{"compound": "H4INO3", "space_group": "No. 160", "method": "the RPA on the volume (on PBE's orbitals)", "volume by the RPA [Å³ per atom]": 10.68}
{"compound": "ThMn12-type Fe12La", "method": "DFT (r2SCAN)", "largest atomic moment [μB]": 2.90, "magnetisation [T]": 2.01, "size of the spin polarisation at Fermi level [%]": 53, "lead of parallel spins over the best other order [meV per magnetic atom]": 189}